{"compound": "TaMoCo₃Ni₃", "space_group": "Amm2, #38", "method": "DFT-HSE06", "compression modulus [GPa]": 272}
{"compound": "ZrMo2SnSe8", "space_group": "P2/m", "method": "GFN1-xTB (tight binding)", "remark": "doubtful: it relaxed to a cell whose proportions differ from the given one's by over 8%", "compression modulus [GPa]": 44}
{"compound": "La₂Ni₄P₃", "space_group": "I4̄m2, #119", "method": "DFT-HSE06", "compression modulus [GPa]": 135}
{"compound": "Pd3Co2In2", "space_group": "C2/m", "method": "PET-OMat-S (machine-learned potential)", "compression modulus [GPa]": 130}
{"compound": "Li₃CuF₆", "space_group": "R3, #146", "method": "SevenNet-0 (machine-learned potential)", "compression modulus [GPa]": 53}
{"compound": "CrMn₂Pt", "space_group": "Fm3̄m, #225", "system": "lattice fixed to that of CrMn₂Co", "method": "DFT-PBEsol", "remark": "doubtful", "compression modulus [GPa]": 343}
{"compound": "MnCo₂Pt₉", "space_group": "P4/mmm, #123", "method": "DFT-PBEsol", "compression modulus [GPa]": 259}
{"compound": "BaSrSc₂F₁₀", "space_group": "C2, #5", "method": "PET-MAD-S 1.6 (machine-learned potential)", "compression modulus [GPa]": 56}
{"compound": "In₄Al₃P₆Sb", "space_group": "R3m, #160", "system": "lattice fixed to that of In₄Ga₃P₆Sb", "method": "DFT-r2SCAN", "compression modulus [GPa]": 72}
{"compound": "Ca₃ScPt₄", "space_group": "P4/mmm, #123", "method": "DFT-r2SCAN", "compression modulus [GPa]": 88}
{"compound": "AgCuAuI₂Br₂", "space_group": "Aem2, #39", "method": "GFN1-xTB (tight binding)", "remark": "doubtful: it relaxed to a cell whose proportions differ from the given one's by over 8%", "compression modulus [GPa]": 17}
{"compound": "fcc Ir", "space_group": "Fm-3m", "method": "PET-OMat-S (machine-learned potential)", "compression modulus [GPa]": 334, "observed": "bulk modulus 364 GPa"}